{"compound": "baddeleyite (zirconium oxide)", "system": "point defect Se_O, O site, CN = 3 (Zr), d_avg = 2.09 Å, M = 1 μB (q = +3), 0 μB (q = +2)", "method": "HISS", "remark": "it has rearranged away from the named sites; one charge is never the lowest (negative U); the host also self-traps holes; such barriers missed their lab check, and real ones can be far lower", "classical barrier to hole trapping by the defect in charge state +2, from configuration-coordinate curves [eV]": 0.16, "Marcus barrier height for hole trapping at the defect with charge +2 [eV]": 0.11}
{"compound": "beta-gallia", "space_group": "C2/m, No. 12", "system": "(Zn_Ga–Hᵢ) defect complex, Ga site, CN = 4 (O), d_avg = 1.84 Å, M = 1 μB (q = +1), 0 μB (q = 0)", "method": "DD-r2SCAN", "remark": "the host also self-traps holes; from an extrapolated curve; such barriers missed their lab check, and real ones can be far lower", "classical barrier to hole trapping by the defect in charge state 0, from configuration-coordinate curves [eV]": 0.02}